| compound | space group | system | method | result | experiment |
|---|---|---|---|---|---|
| cubic barium calcium hafnium oxide BaCaHf$_{2}$O$_{6}$ | Fm$\bar{3}$m | - | PBE | ρ 7.312 g cm⁻³; mean nearest-neighbour (NN) spacing 2.248 Å; unit-cell parameter a 8.304 Å; mean distance between the hafnium site and the 6 closest atoms 2.076 Å | - |
| trigonal germanium diselenide (GeSe$_{2}$) | P$\bar{3}$m1 | - | rev-vdW-DF2 | ρ 5.559 g cm⁻³; mean nearest-neighbour (NN) spacing 2.590 Å; unit-cell parameter a 3.625 Å; cell length c 6.053 Å; mean distance between the germanium site and the 6 closest atoms 2.590 Å | GeSe2 (orthorhombic): density 4.345 g/cm³ |
| SnGe6C | Pm | - | PBE | ρ 5.299 g cm⁻³; mean nearest-neighbour (NN) spacing 2.294 Å; unit-cell parameter a 6.851 Å; b-axis lattice constant 3.946 Å; cell length c 6.979 Å; conventional-cell β 109.8 deg | - |
| hexagonal hafnium vanadium nitride HfVN$_{2}$ | P$\bar{6}$m2 | - | PBEsol | ρ 9.085 g cm⁻³; mean nearest-neighbour (NN) spacing 2.055 Å; unit-cell parameter a 3.559 Å; cell length c 4.290 Å; mean distance between the vanadium site and the 4 closest atoms 2.077 Å | - |
| tetragonal silver lead oxide Ag$_{6}$PbO$_{5}$ | I4mm | - | PBE | ρ 7.780 g cm⁻³; mean nearest-neighbour (NN) spacing 2.240 Å; unit-cell parameter a 7.683 Å; cell length c 6.756 Å; mean first-shell distance at the Ag site 2.538 Å | - |
| cubic nickel palladium rhodium sulfide NiPdRh$_{4}$S$_{8}$ | F$\bar{4}$3m | (001) in-plane biaxial strain of -1.2% | PBE | ρ 5.857 g cm⁻³; mean nearest-neighbour (NN) spacing 2.295 Å; shortest Rh nearest-neighbour distance 2.360 Å; largest Rh–ligand distance in the first coordination shell 2.400 Å; out-of-plane strain ε$_{⊥}$ for the (001) orientation 1.421 % | - |
| cubic intermetallic AuIn | Fm$\bar{3}$m | - | PBE | ρ 10.90 g cm⁻³; mean nearest-neighbour (NN) spacing 2.874 Å; unit-cell parameter a 5.748 Å; shortest Au nearest-neighbor distance 2.874 Å | - |
| tetragonal yttrium aluminum nitride YAl$_{4}$N$_{5}$ | I4/m | - | PBE | ρ 4.457 g cm⁻³; mean nearest-neighbour (NN) spacing 1.988 Å; unit-cell parameter a 6.669 Å; cell length c 4.470 Å; mean distance between the aluminum site and the 6 closest atoms 2.128 Å | - |
| cubic Zn$_{4}$Na$_{4}$AsP$_{3}$ | P$\bar{4}$3m | - | PBE | ρ 3.649 g cm⁻³; mean nearest-neighbour (NN) spacing 2.674 Å; unit-cell parameter a 6.191 Å; mean distance between the sodium site and the 10 closest atoms 2.930 Å | - |
| cubic LaGeAlTiO$_{6}$ | F$\bar{4}$3m | - | PBEsol | ρ 5.792 g cm⁻³; mean nearest-neighbour (NN) spacing 2.040 Å; unit-cell parameter a 7.597 Å; mean distance between the germanium site and the 12 closest atoms 2.686 Å | - |
| ZnCrF6 | R-3 | - | PBEsol | ρ 4.000 g cm⁻³; mean nearest-neighbour (NN) spacing 1.854 Å; unit-cell parameter a 4.994 Å; cell length c 13.34 Å; mean distance between the chromium site and the 6 closest atoms 1.831 Å | - |
| trigonal Al$_{2}$PAs | P3m1 | - | PBE | ρ 2.994 g cm⁻³; mean nearest-neighbour (NN) spacing 2.412 Å; unit-cell parameter a 3.964 Å; cell length c 6.514 Å; mean distance between the aluminum site and the 4 closest atoms 2.433 Å | - |
| monoclinic vanadium zirconium sulfide VZrS$_{4}$ | P2/m | - | PBE+D3(BJ) | ρ 3.975 g cm⁻³; mean nearest-neighbour (NN) spacing 2.414 Å; unit-cell parameter a 5.559 Å; b-axis lattice constant 3.420 Å; cell length c 5.942 Å; conventional-cell β 90.28 deg | - |
| cubic platinum monogermanide (PtGe) | F$\bar{4}$3m | - | PBE | ρ 9.974 g cm⁻³; mean nearest-neighbour (NN) spacing 2.437 Å; unit-cell parameter a 5.628 Å; mean distance between the platinum site and the 4 closest atoms 2.437 Å | - |
| B2 RhMn | - | (001) in-plane biaxial strain of +1% | PBEsol | ρ 9.747 g cm⁻³; mean nearest-neighbour (NN) spacing 2.595 Å; shortest Rh nearest-neighbour distance 2.595 Å; largest Rh–ligand distance in the first coordination shell 2.595 Å; out-of-plane strain ε$_{⊥}$ for the (001) orientation -1.138 % | - |
| rhombohedral intermetallic PbSn | R$\bar{3}$m | CuPt-type input structure | r2SCAN | ρ 9.200 g cm⁻³; mean nearest-neighbour (NN) spacing 3.443 Å; unit-cell parameter a 3.443 Å; cell length c 17.19 Å; shortest Pb nearest-neighbor distance 3.443 Å | - |
| spinel Rh$_{2}$MgO$_{4}$ | Fd$\bar{3}$m | uniaxial [001] strain of -2% | PBEsol | ρ 6.335 g cm⁻³; mean nearest-neighbour (NN) spacing 2.013 Å; shortest O nearest-neighbour distance 2.003 Å; largest O–ligand distance in the first coordination shell 2.043 Å; average Poisson strain 0.806 % | - |
| tetragonal MoSnInYS$_{8}$ | I$\bar{4}$m2 | - | PBEsol | ρ 3.781 g cm⁻³; mean nearest-neighbour (NN) spacing 2.358 Å; unit-cell parameter a 8.661 Å; cell length c 7.902 Å; mean distance between the tin site and the 4 closest atoms 2.424 Å | - |
| orthorhombic gallium aluminum arsenide Ga$_{3}$AlAs$_{4}$ | Pmm2 | - | PBEsol | ρ 4.884 g cm⁻³; mean nearest-neighbour (NN) spacing 2.453 Å; unit-cell parameter a 4.011 Å; b-axis lattice constant 8.027 Å; cell length c 5.659 Å; mean distance between the arsenic site and the 4 closest atoms 2.455 Å | - |
| tetragonal sodium bismuth sulfide (NaBiS$_{2}$) | I4$_{1}$/amd | - | PBE | ρ 5.133 g cm⁻³; mean nearest-neighbour (NN) spacing 2.832 Å; unit-cell parameter a 5.689 Å; cell length c 11.84 Å; shortest Bi nearest-neighbor distance 2.826 Å | - |
| TeCrO6 | #6 | - | PBE+D3(BJ) | ρ 3.986 g cm⁻³; mean nearest-neighbour (NN) spacing 1.729 Å; unit-cell parameter a 3.867 Å; b-axis lattice constant 6.124 Å; cell length c 5.204 Å; conventional-cell β 111.3 deg | - |
| Nb2CrFe | P4/mmm | - | PBEsol | ρ 8.701 g cm⁻³; mean nearest-neighbour (NN) spacing 2.629 Å; unit-cell parameter a 3.044 Å; cell length c 6.049 Å; mean distance between the niobium site and the 8 closest atoms 2.630 Å | - |
| trigonal SbBP$_{2}$ | P$\bar{3}$m1 | - | rev-vdW-DF2 | ρ 4.596 g cm⁻³; mean nearest-neighbour (NN) spacing 2.127 Å; unit-cell parameter a 3.234 Å; cell length c 15.52 Å; mean distance between the phosphorus site and the 3 closest atoms 2.096 Å | - |
| rhombohedral scandium aluminum oxide ScAl$_{3}$O$_{6}$ | R$\bar{3}$ | - | PBEsol | ρ 3.961 g cm⁻³; mean nearest-neighbour (NN) spacing 1.890 Å; unit-cell parameter a 4.916 Å; cell length c 26.67 Å | - |
| monoclinic HfSiN$_{2}$O | Cc | - | PBEsol | ρ 5.529 g cm⁻³; mean nearest-neighbour (NN) spacing 1.726 Å; unit-cell parameter a 10.04 Å; b-axis lattice constant 5.619 Å; cell length c 5.339 Å; conventional-cell β 91.42 deg | - |
| dhcp aluminum | P6$_{3}$/mmc | initially P63/mmc | PBEsol | ρ 2.758 g cm⁻³; mean nearest-neighbour (NN) spacing 2.834 Å; unit-cell parameter a 2.834 Å; cell length c 9.343 Å; shortest Al nearest-neighbor distance 2.834 Å | Al (phase not stated): density 2.7 g/cm³ (293 K, cubic) |
| tetragonal MgAu$_{2}$GeS$_{4}$ | I$\bar{4}$2m | - | PBEsol | ρ 5.960 g cm⁻³; mean nearest-neighbour (NN) spacing 2.334 Å; unit-cell parameter a 5.593 Å; cell length c 11.03 Å; mean distance between the magnesium site and the 4 closest atoms 2.484 Å | - |
| CuPt-ordered GaInAs$_{2}$ | - | - | PBEsol | ρ 5.450 g cm⁻³; mean nearest-neighbour (NN) spacing 2.500 Å; unit-cell parameter a 4.156 Å; cell length c 20.43 Å; mean distance between the arsenic site and the 4 closest atoms 2.550 Å | - |
| monoclinic molybdenum iron aluminum germanide Mo$_{3}$Fe$_{3}$AlGe | Pm | - | PBE | ρ 8.259 g cm⁻³; mean nearest-neighbour (NN) spacing 2.594 Å; unit-cell parameter a 5.364 Å; b-axis lattice constant 4.408 Å; cell length c 5.417 Å; conventional-cell β 119.4 deg | - |
| triclinic zirconium platinum sulfide ZrPtS$_{4}$ | P$\bar{1}$ | - | PBE+D3(BJ) | ρ 5.620 g cm⁻³; mean nearest-neighbour (NN) spacing 2.431 Å; unit-cell parameter a 8.352 Å; b-axis lattice constant 8.378 Å; cell length c 8.915 Å | - |
| beta-pyrochlore W$_{2}$CsO$_{6}$ | - | (001) in-plane biaxial strain of +2% | PBE | ρ 6.798 g cm⁻³; mean nearest-neighbour (NN) spacing 2.100 Å; shortest Cs nearest-neighbour distance 3.250 Å; largest Cs–ligand distance in the first coordination shell 3.381 Å; out-of-plane strain ε$_{⊥}$ for the (001) orientation -1.452 % | - |
| Al2NAs | P3m1 | - | PBE+D3(BJ) | ρ 4.236 g cm⁻³; mean nearest-neighbour (NN) spacing 2.236 Å; unit-cell parameter a 3.041 Å; cell length c 13.99 Å; mean first-shell distance at the As site 2.652 Å | - |